First-principles data

| compound | space group | case | functional | remark | surface energy γ [J m-2] | experiment |
|---|---|---|---|---|---|---|
| CuPt-type In₀.₅Ga₀.₅As(11-20) | - | 12.5 Å slab | PET-OMAD-S (machine-learned potential) | - | 0.52 | - |
| IrPdSi₂(100) | Pmn2₁ | 7.0 Å slab | DFT (r2SCAN) | doubtful: it includes the strain energy of another functional's geometry | 1.99 | - |
| rutile TiO2 | P42/mnm | (100) surface, 4.6 Å film | DFT (PBEsol) | - | 0.76 | TiO2 (rutile, P42/mnm): mean surface energy 2.2 J/m² (anhydrous surface) |
| ordered CdS₀.₅Se₀.₅(110) | P4/mmm | 5.5 Å slab | PET-OMAD-S (machine-learned potential) | - | 0.25 | - |
| In | Im-3m | (001) surface, 9.5 Å film | PET-MAD-S 1.6 (machine-learned potential) | - | 0.46 | In (phase not stated): mean surface energy 0.674 J/m² (high temperature, printed temperature unit doubtful) |
| B₂NP(11-20) | R3m | 4.3 Å slab | PET-OMat-S (machine-learned potential) | - | 0.87 | - |
| PdAg₂(001) | Immm | 8.6 Å slab | revPBE | doubtful: it includes the strain energy of another functional's geometry | 0.79 | - |
| CoNiGeSi(001) | P2₁/m | 5.8 Å slab | DFT (PBEsol) | - | 1.91 | - |